Calculated properties

| Formula | Case | Functional | Remark | Result |
|---|---|---|---|---|
| Si–Si bond scission in SiF₃-SiH₃ (Si cluster model) by aqueous F⁻ in the presence of NH₄⁺ | with 3 extra water molecules treated explicitly, 1 mol L⁻¹ preassembled etchant, via an associative pathway | r²SCAN-D4/SMD//B3LYP-D4 | this method missed its lab check; no saddle was found, so a constrained structure stands in for it | relative Gibbs energy of TS1 (Si-F formation, 25 °C, separated reactants taken as zero) 26.5 kJ mol⁻¹ |
| the aqueous cleavage of the In-P bond of InCl2(H2O)-PH2 (a cluster model of InP) by acid hydrolysis with H3O⁺ | 3 further explicit waters, etchant at 1 mol/L, hydrolysis | ωB97M-V/SMD//B3LYP-D4 | this method missed its lab check; includes the metal's uptake of water; the metal may hold too few waters | Gibbs energy of the first transition state relative to the separated reactants, 2 H transfers, 25 °C 67.0 kJ mol⁻¹ |
| B–O scission by aqueous F⁻ in borosilicate glass modeled as the BF₂–OSi(OH)₃ cluster | 3 additional explicit H₂O, etchant at 1 mol L⁻¹, associative reaction path | ωB97M-V/SMD//B3LYP-D4 | this method missed its lab check; no saddle was found, so a constrained structure stands in for it | first transition-state free energy with respect to infinitely separated reactants (boron–oxygen bond formation and hydrogen transfer, 25 °C) 8.7 kJ mol⁻¹ |
| splitting of Ge(OH)₂F-OSiH₃ (model cluster for the oxide of SiGe) at its Ge–O bond with OH⁻ as the etchant in aqueous medium | 3 additional explicit H₂O, etchant at 1 mol L⁻¹, associative reaction path | ωB97M-V/C-PCM//B3LYP-D4 | this method missed its lab check; no saddle was found, so a constrained structure stands in for it; in ωB97M-V/SMD it lies below a neighboring minimum, so is no barrier from that side | relative Gibbs energy of TS1 (Ge-O formation, 25 °C, separated reactants taken as zero) -14.5 kJ mol⁻¹ |
| the aqueous cleavage of the Si-H bond of Si(SiH3)F2-H (a cluster model of silicon) by HF with H3O⁺ | 3 further explicit waters, etchant at 1 mol/L, its parts already together, associative path | ωB97M-V/SMD//B3LYP-D4 | this method missed its lab check; in ωB97M-V/SMD it lies below a neighboring minimum, so is no barrier from that side | first transition-state free energy with respect to infinitely separated reactants (silicon–fluorine bond formation and hydrogen transfer, 25 °C) 33.9 kJ mol⁻¹ |
| aqueous Al–P oxidation reaction between Br₂ and the Al(OH)₂(H₂O)–PH₂ molecular cluster model of AlP | with 3 extra water molecules treated explicitly, 1 mol L⁻¹ etchant, oxidation via a multistep mechanism | r²SCAN-D4/SMD//B3LYP-D4 | this method missed its lab check; no saddle was found, so a constrained structure stands in for it; in ωB97M-V/SMD it lies below a neighboring minimum, so is no barrier from that side; includes the metal's uptake of water; the metal may hold too few waters | Gibbs energy of the first transition state relative to the separated reactants, P-Br forms and Br-Br breaks, 25 °C -12.8 kJ mol⁻¹; Gibbs free energy of TS2 (Al–P bond cleavage) relative to the separated reactants at 25 °C -205.6 kJ mol⁻¹ |
| aqueous TaO(OH)₂-OTaO(OH)₂ + F⁻ reaction (Ta–O cleavage, Ta₂O₅ cluster model) | 1 further explicit water, [etchant] = 1 M, path with the metal binding the incoming group first | r²SCAN-D4/SMD//B3LYP-D4 | this method missed its lab check; in ωB97M-V/SMD it lies below a neighboring minimum, so is no barrier from that side; includes the metal's uptake of water; the metal may hold too few waters; with so few waters the separated reactants lie too high, so the etchant seems too reactive; forms with a further bridge, which can be much lower, were left out | relative Gibbs energy of TS1 (Ta-F formation, 25 °C, separated reactants taken as zero) -52.6 kJ mol⁻¹ |
| the aqueous cleavage of the Si-O bond of Si(CH3)2(OH)-OSi(OH)3 (a cluster model of a low-k organosilicate) by H2PO4⁻ | 3 further explicit waters, etchant at 1 mol/L, associative path | ωB97M-V/SMD//B3LYP-D4 | this method missed its lab check; in ωB97M-V/SMD it lies below a neighboring minimum, so is no barrier from that side | first transition-state free energy with respect to infinitely separated reactants (silicon–oxygen bond formation and hydrogen transfer, 25 °C) 81.7 kJ mol⁻¹ |
| Si-H bond cleavage in SiH₂(GeH₃)-H (SiGe cluster model) by aqueous NH₂O⁻ | 3 additional explicit H₂O, etchant at 1 mol L⁻¹, associative reaction path | PBE0-D3(BJ)/SMD//B3LYP-D4 | this method missed its lab check; the vibrations don't confirm a saddle | relative Gibbs energy of TS1 (Si-O formation, 25 °C, separated reactants taken as zero) 32.5 kJ mol⁻¹ |
| the aqueous cleavage of the Si-H bond of SiH(SiH3)(OH)-H (a cluster model of silicon) by HF | 3 further explicit waters, etchant at 1 mol/L, associative path | PBE0-D3(BJ)/SMD//B3LYP-D4 | this method missed its lab check; in ωB97M-V/SMD it lies below a neighboring minimum, so is no barrier from that side | relative Gibbs free energy of TS1 (Si-F bond forming and 2 H transfers, 25 °C, separated reactants set to zero) 54.8 kJ mol⁻¹ |
| the aqueous cleavage of the Si-N bond of Si(SiH3)(NH2)2-NHSiH3 (a cluster model of silicon-rich nitride) by HF with H3O⁺ | 3 further explicit waters, etchant at 1 mol/L, its parts already together, associative path | PBE0-D3(BJ)/SMD//B3LYP-D4 | this method missed its lab check | relative Gibbs energy of TS1 (Si-O formation, 25 °C, separated reactants taken as zero) -14.4 kJ mol⁻¹; ΔG(INT1, adduct) at 25 °C relative to separated reactants -36.4 kJ mol⁻¹; ΔG(separated reactants → adduct Int2) at 25 °C -78.9 kJ mol⁻¹; Gibbs free energy of the third transition state (Si–F bond formation with 2 H transfers) relative to the separated reactants at 25 °C -37.3 kJ mol⁻¹ |
| the aqueous oxidation of the Ge-Si bond of GeH(SiH3)2-SiH3 (a cluster model of SiGe) by H2O2 with HF | 3 further explicit waters, etchant at 1 mol/L, its parts already together, multistep oxidation | r²SCAN-D4/SMD//B3LYP-D4 | this method missed its lab check; no saddle was found, so a constrained structure stands in for it | first transition-state free energy with respect to infinitely separated reactants (silicon–oxygen bond formation and hydrogen transfer, 25 °C) 100.3 kJ mol⁻¹ |
| aqueous cleavage of the Si-O bond of Si(OSiH3)2(O⁻)-OSiH3 (a cluster model of SiO2 in an alkali) by acid hydrolysis with H3O⁺ | 3 additional explicit H₂O, etchant at 1 mol L⁻¹, associative reaction path | r²SCAN-D4/SMD//B3LYP-D4 | this method missed its lab check; in ωB97M-V/SMD it lies below a neighboring minimum, so is no barrier from that side | relative Gibbs energy of TS1 (Si-O formation, 25 °C, separated reactants taken as zero) -11.9 kJ mol⁻¹; ΔG of TS2 vs. separated reactants (H transfer, 25 °C) -0.4 kJ mol⁻¹; free energy of the H-transfer transition state TS3 relative to the isolated reactants at 25 °C -0.9 kJ mol⁻¹ |
| rupture of the Ga–O linkage of Ga(OH)₂(H₂O)-OGa(OH)₂(H₂O) (a molecular model of Ga₂O₃) in water on attack by HO₂⁻ (whose O–O linkage stays intact) | with 3 extra explicit water molecules and 1 M etchant, route where the new group first attaches to the metal | r²SCAN-D4/SMD//B3LYP-D4 | this method missed its lab check; includes the metal's uptake of water; the metal may hold too few waters; forms with a further bridge, which can be much lower, were left out | first transition-state free energy with respect to infinitely separated reactants (gallium–oxygen bond formation and hydrogen transfer, 25 °C) -32.6 kJ mol⁻¹; ΔG of the intermediate vs. separated reactants (bond intact, new ligand other than H2O on the metal, 25 °C) -59.2 kJ mol⁻¹; Gibbs free energy of TS2 (Ga–O bond cleavage) relative to the separated reactants at 25 °C -24.1 kJ mol⁻¹ |
| Si–Si bond rupture in aqueous medium with HF₂⁻ as the etching species (silicon represented by the cluster Si(SiH₃)F₂–SiH₃) | etchant at 1 mol/L, no additional explicit waters, associative path | ωB97M-V/C-PCM//B3LYP-D4 | this method missed its lab check; no saddle was found, so a constrained structure stands in for it; in ωB97M-V/SMD it lies below a neighboring minimum, so is no barrier from that side; with so few waters the separated reactants lie too high, so the etchant seems too reactive | relative Gibbs energy of TS1 (Si-F formation, 25 °C, separated reactants taken as zero) 20.5 kJ mol⁻¹ |
| aqueous-phase acidic hydrolysis of the silicon–nitrogen bond by H₃O⁺ in silicon nitride modeled as the Si(NHSiH₃)(NH₂)₂-NH₂ cluster | 3 additional explicit H₂O, etchant at 1 mol L⁻¹, associative reaction path | PBE0-D3(BJ)/SMD//B3LYP-D4 | this method missed its lab check | relative Gibbs energy of TS1 (Si-O formation, 25 °C, separated reactants taken as zero) -8.1 kJ mol⁻¹; ΔG(INT1, adduct) at 25 °C relative to separated reactants -21.3 kJ mol⁻¹; ΔG(separated reactants → adduct Int2) at 25 °C -13.9 kJ mol⁻¹; Gibbs free energy of the third intermediate (adduct) relative to the separated reactants at 25 °C -7.6 kJ mol⁻¹; ΔG_IM4 relative to the sum of the isolated reactants (adduct, T = 25 °C) -77.2 kJ mol⁻¹ |
| rupture of the Si–N linkage of SiF₃–NHSiH₃ (a molecular model of silicon nitride) by H₃PO₄ and H₃O⁺ acting together in water | with 3 extra water molecules treated explicitly, 1 mol L⁻¹ preassembled etchant, via an associative pathway | LC-ωPBE-D3(BJ)/SMD//B3LYP-D4 | this method missed its lab check; in ωB97M-V/SMD it lies below a neighboring minimum, so is no barrier from that side | relative Gibbs energy of TS1 (Si-O formation, 25 °C, separated reactants taken as zero) 36.1 kJ mol⁻¹ |
| Si–H bond cleavage in SiH(SiH₃)(OH)-H (Si cluster model) by H2O in aqueous solution | associative mechanism, in pure water, 3 extra water molecules treated explicitly | ωB97M-V/SMD//B3LYP-D4 | this method missed its lab check; in ωB97M-V/SMD it lies below a neighboring minimum, so is no barrier from that side | relative Gibbs free energy of TS1 (Si-O bond forming and 2 H transfers, 25 °C, separated reactants set to zero) 91.3 kJ mol⁻¹ |
| Si–Ge bond cleavage in SiH(GeH₃)F-GeH₃ (a cluster model of SiGe) by HF in aqueous solution | 3 additional explicit H₂O, etchant at 1 mol L⁻¹, associative reaction path | ωB97M-V/C-PCM//B3LYP-D4 | this method missed its lab check; in ωB97M-V/SMD it lies below a neighboring minimum, so is no barrier from that side | first transition-state free energy with respect to infinitely separated reactants (silicon–fluorine bond formation and hydrogen transfer, 25 °C) 39.1 kJ mol⁻¹; free energy of the H-transfer transition state TS3 relative to the isolated reactants at 25 °C 58.1 kJ mol⁻¹ |
| aqueous cleavage of the Ge-Ge bond of GeH2-Ge on an edge of a ten-atom cage cut from germanium and capped with H, as on a (100) face (a cluster model of germanium) by water | +3 explicit H2O, pure H2O, direct, no adduct | ωB97M-V/C-PCM//B3LYP-D4 | this method missed its lab check; no saddle was found, so a constrained structure stands in for it | Gibbs free energy of TS1 (Ge–O formation, Ge–Ge cleavage and H transfer) relative to the separated reactants at 25 °C 174.3 kJ mol⁻¹ |
| the aqueous cleavage of the Ge-Ge bond of GeH(GeH3)(OH)-GeH3 (a cluster model of germanium) by NH2O⁻ | 3 further explicit waters, etchant at 1 mol/L, associative path | PBE0-D3(BJ)/SMD//B3LYP-D4 | this method missed its lab check; no saddle was found, so a constrained structure stands in for it | relative Gibbs energy of TS1 (Ge-O formation, 25 °C, separated reactants taken as zero) 23.5 kJ mol⁻¹ |
| the aqueous cleavage of the Ge-Si bond of Ge(SiH3)2(OH)-SiH3 (a cluster model of SiGe) by water (helped by NH3) | 3 further explicit waters, etchant at 1 mol/L, associative path | ωB97M-V/SMD//B3LYP-D4 | this method missed its lab check; in ωB97M-V/SMD it lies below a neighboring minimum, so is no barrier from that side | first transition-state free energy with respect to infinitely separated reactants (germanium–oxygen bond formation and hydrogen transfer, 25 °C) 44.0 kJ mol⁻¹ |
| oxidation of the Ge–Si bond in the SiGe cluster model GeH₂(OH)-SiH₃ by ClO⁻ in water | with 3 extra water molecules treated explicitly, 1 mol L⁻¹ etchant, oxidation via a multistep mechanism | r²SCAN-D4/SMD//B3LYP-D4 | this method missed its lab check; no saddle was found, so a constrained structure stands in for it | relative Gibbs energy of TS1 (Ge-O formation, 25 °C, separated reactants taken as zero) 35.5 kJ mol⁻¹ |
| aqueous Si–N bond breaking in Si(OH)₃–N(SiH₃)₂ (model cluster for silicon nitride) by H₂O₂ without breaking H₂O₂'s O–O bond | 3 additional explicit H₂O, etchant at 1 mol L⁻¹, associative reaction path | PBE0-D3(BJ)/SMD//B3LYP-D4 | this method missed its lab check; in ωB97M-V/SMD it lies below a neighboring minimum, so is no barrier from that side | first transition-state free energy with respect to infinitely separated reactants (silicon–oxygen bond formation and hydrogen transfer, 25 °C) 73.1 kJ mol⁻¹ |
| breaking of the Si-N bond in a cluster model of SiBN, Si(NH₂)₃-NHBH₂, on reaction with HF₂⁻ in the aqueous phase | 3 additional explicit H₂O, etchant at 1 mol L⁻¹, associative reaction path | ωB97M-V/SMD//B3LYP-D4 | this method missed its lab check | first transition-state free energy with respect to infinitely separated reactants (silicon–fluorine bond formation and hydrogen transfer, 25 °C) 52.3 kJ mol⁻¹; ΔG(separated reactants → intermediate adduct) at 25 °C 47.0 kJ mol⁻¹; ΔG‡ of the second TS (Si–N scission with H transfer, 25 °C) measured from the separated reactants 60.2 kJ mol⁻¹ |
| breaking of the In-As bond in a cluster model of InAs, In(OH)₂(H₂O)-AsH₂, on reaction with OH⁻ in the aqueous phase | with 2 extra water molecules treated explicitly, 1 mol L⁻¹ etchant, via hydrolysis | PBE0-D3(BJ)/SMD//B3LYP-D4 | this method missed its lab check; no saddle was found, so a constrained structure stands in for it; includes the metal's uptake of water; the metal may hold too few waters | Gibbs energy at 25 °C of transition state 1 (In–O formation with In–As scission) with respect to the infinitely separated reactants 61.6 kJ mol⁻¹ |
| wet chemical oxidation of the Si-Si bond of SiH(SiH₃)₂-SiH₃ (Si cluster model) with aqueous H₂O₂ | with 4 extra water molecules treated explicitly, 1 mol L⁻¹ etchant, oxidation via a multistep mechanism | ωB97M-V/C-PCM//B3LYP-D4 | this method missed its lab check; no saddle was found, so a constrained structure stands in for it | relative Gibbs energy of TS1 (Si-O formation, 25 °C, separated reactants taken as zero) 111.7 kJ mol⁻¹ |
| the aqueous cleavage of the Ga-N bond of [Ga(OH)3-NH2]⁻ (a cluster model of GaN in an alkali) by F⁻ | 3 further explicit waters, etchant at 1 mol/L, a path on which the metal first binds the new group | LC-ωPBE-D3(BJ)/SMD//B3LYP-D4 | this method missed its lab check; continuum solvation is poor at so high a charge; includes the metal's uptake of water; the metal may hold too few waters | relative Gibbs energy of TS1 (Ga-F formation, 25 °C, separated reactants taken as zero) 54.1 kJ mol⁻¹ |
| NH₃-mediated hydrolytic Ge–Ge scission of GeH(GeH₃)₂-GeH₃, a cluster model for germanium, in water | 3 additional explicit water molecules, 1 M etchant, direct pathway without adduct formation | r²SCAN-D4/SMD//B3LYP-D4 | this method missed its lab check; no saddle was found, so a constrained structure stands in for it | TS1 Gibbs energy minus the sum of the isolated reactant Gibbs energies (Ge-O formation, Ge-Ge scission, T = 25 °C) 128.4 kJ mol⁻¹ |
| rupture of the Si–N linkage of Si(OH)₃–NH₂ (a molecular model of silicon nitride) by H₃PO₄ and H₃O⁺ acting together in water | with 3 extra water molecules treated explicitly, 1 mol L⁻¹ preassembled etchant, via an associative pathway | r²SCAN-D4/SMD//B3LYP-D4 | this method missed its lab check | relative Gibbs energy of TS1 (Si-O formation, 25 °C, separated reactants taken as zero) -10.0 kJ mol⁻¹; ΔG(separated reactants → intermediate adduct) at 25 °C -38.2 kJ mol⁻¹; ΔG‡ of the second TS (Si–N scission with H transfer, 25 °C) measured from the separated reactants -14.9 kJ mol⁻¹; G_rel of the product complex (25 °C, reference: infinitely separated reactants) -89.2 kJ mol⁻¹ |
| aqueous cleavage of the Ge-Ge bond of GeH2-Ge on an edge of a ten-atom cage cut from germanium and capped with H, as on a (100) face (a cluster model of germanium) by HF2⁻ | 3 additional explicit water molecules, 1 M etchant, direct pathway without adduct formation | r²SCAN-D4/SMD//B3LYP-D4 | this method missed its lab check; no saddle was found, so a constrained structure stands in for it | Gibbs energy of TS1 with respect to the separated reactants at 25 °C, step with Ge-F bond formation, Ge-Ge bond scission and 2 H transfers 138.5 kJ mol⁻¹ |
| Hf–O bond cleavage in Hf(OH)₃-OHf(OH)₃ (a cluster model of HfO₂) by H₃PO₄ in aqueous solution | 1 further explicit water, [etchant] = 1 M, path with the metal binding the incoming group first | LC-ωPBE-D3(BJ)/SMD//B3LYP-D4 | this method missed its lab check; in ωB97M-V/SMD it lies below a neighboring minimum, so is no barrier from that side; includes the metal's uptake of water; the metal may hold too few waters; forms with a further bridge, which can be much lower, were left out | relative Gibbs energy of TS1 (Hf-O formation, 25 °C, separated reactants taken as zero) -51.9 kJ mol⁻¹ |